Relaxed structures from a DFT study of perovskite GdScO3; (110) film at -2% biaxial strain

They can include metastable forms, forms that only their symmetry keeps from distorting, and reference structures, such as a clean host or a free molecule. Many lattices were held, and may come from another functional. Learned potentials proposed many of the starting structures, and made any amorphous part.

A crystal, started in the perovskite structure (GdScO3), relaxed in PBEsol while clamped as a (110) film:
{"group": "Pnma", "cell": {"a": 5.747, "b": 7.721, "c": 5.459}, "sites": [["Gd", "4c", 0.0641, 0.25, 0.4836], ["O", "4c", 0.0528, 0.75, 0.1258], ["O", "8d", 0.1934, 0.5632, 0.6913], ["Sc", "4a", 0, 0, 0]]}

A crystal, started in the perovskite structure (GdScO3), relaxed in r2SCAN+rVV10 while clamped as a (110) film:
{"group": "Pnma", "cell": {"a": 5.762, "b": 7.74, "c": 5.473}, "sites": [["Gd", "4c", 0.0633, 0.25, 0.4845], ["O", "4c", 0.0521, 0.75, 0.1247], ["O", "8d", 0.1928, 0.5624, 0.6904], ["Sc", "4a", 0, 0, 0]]}

A crystal, started in the perovskite structure (GdScO3), relaxed in LDA while clamped as a (110) film:
{"group": "Pnma", "cell": {"a": 5.702, "b": 7.652, "c": 5.41}, "sites": [["Gd", "4c", 0.0654, 0.25, 0.4832], ["O", "4c", 0.0518, 0.75, 0.1256], ["O", "8d", 0.1936, 0.5629, 0.6913], ["Sc", "4a", 0, 0, 0]]}
